DFT results

At the r²SCAN level, trigonal SrMgRh$_2$Ga$_2$ [P-3m1, #164] shows an average Bader volume of Sr of 20.5 Å3, an average Bader volume of Mg of 5.5 Å3, an average Bader volume of Rh of 25.8 Å3 and an average Bader volume of Ga of 20.3 Å3. According to r²SCAN, orthorhombic ScZrAuZn [Pmm2, #25] has an average Bader volume of Sc of 11.3 Å3, an average Bader volume of Zr of 16.6 Å3, an average Bader volume of Au of 26.7 Å3 and an average Bader volume of Zn of 21.4 Å3. According to r²SCAN+U+rVV10, Fe2Cl3F [C2/m] has an average Bader volume of Fe of 10.6 Å3, an average Bader volume of Cl of 27.7 Å3 and an average Bader volume of F of 14.2 Å3. At the r²SCAN level, irarsite (IrAsS) [P2$_1$3, #198] shows an average Bader volume of Ir of 17.1 Å3, an average Bader volume of As of 15.5 Å3 and an average Bader volume of S of 16.5 Å3. At the r²SCAN level, tetragonal WRu$_2$Pt [P4/mmm, #123] shows an average Bader volume of W of 12.9 Å3, an average Bader volume of Ru of 14.0 Å3 and an average Bader volume of Pt of 16.5 Å3. At the r²SCAN level, monoclinic YScCr$_2$B$_8$ [P2/m, #10] shows an average Bader volume of Y of 12.2 Å3, an average Bader volume of Sc of 9.6 Å3, an average Bader volume of Cr of 9.3 Å3 and an average Bader volume of B of 9.1 Å3. At the r²SCAN level, Ba4GdPt3O12 [C2/m] shows an average Bader volume of Ba of 23.6 Å3, an average Bader volume of Gd of 13.6 Å3, an average Bader volume of Pt of 12.3 Å3 and an average Bader volume of O of 13.4 Å3. According to r²SCAN+rVV10, tetragonal AlPSe$_4$ [P-42c, #112] has an average Bader volume of Al of 6.2 Å3, an average Bader volume of P of 15.1 Å3 and an average Bader volume of Se of 36.0 Å3.